Computed values

## rhombohedral YZnPO (space group R-3m), strained +2.25% in shear between [1-100] and [11-20]
HISS results
calculated minimum direct band gap: 2.283 eV
E_strained − E_unstrained: 1.728 meV per atom
shear stress component: 1.504 GPa

## double perovskite Ba2ScNbO6
DD-r²SCANH results
calculated minimum direct band gap: 4.872 eV

## rhombohedral HgCd4STe4 (space group R3m), (0001) biaxial strain, ε = -0.8%
HSE results
calculated minimum direct band gap: 0.691 eV
E_strained − E_unstrained: 1.023 meV per atom
average in-plane stress (σxx + σyy)/2 (tensile > 0): -0.619 GPa

## orthorhombic Sr3SnO4 (space group Amm2)
GW (G0W0 from PBE) results
calculated minimum direct band gap: 3.168 eV

## ScSeF (space group C2/m), +1.5% biaxial strain in the (001) plane
r²SCAN results
calculated minimum direct band gap: 2.098 eV

## tetragonal Cu2CdGeTe4 (space group I-42m)
HSE results
calculated minimum direct band gap: 0.751 eV

## Mg2SeI2 (space group P-3m1)
HSE06+D3(BJ) results
calculated minimum direct band gap: 3.858 eV

## trigonal InAl5As3Bi3 (space group P3m1)
HISS results
calculated minimum direct band gap: 0.594 eV
orientationally averaged effective hole mass (harmonic average): 0.153 m_0

## monoclinic RbTlCuAuI4 (space group C2), -0.5% axial strain in the [100] direction
HSE results
remark: doubtful: the k-points may have missed a band edge, or a crossing of bands
calculated minimum direct band gap: 3.816 eV

## cubic In3BN4 (space group P-43m)
HSE results
calculated minimum direct band gap: 1.398 eV
Hill-averaged shear modulus GH: 88.79 GPa
VRH-averaged elastic modulus E: 229.2 GPa
c11: 264.4 GPa
c12: 141.9 GPa
c44: 113.9 GPa

## Mg3ZnO4 (space group R-3m), +1.6% uniaxial strain along [1-100], other dimensions held
HSE results
calculated minimum direct band gap: 5.079 eV

## trigonal ordered In0.25Al0.75Sb (space group P3m1), (11-20) biaxial strain, ε = +3%
HSE results
calculated minimum direct band gap: 0.881 eV
E_strained − E_unstrained: 18.47 meV per atom
average in-plane stress (σxx + σyy)/2 (tensile > 0): 3.116 GPa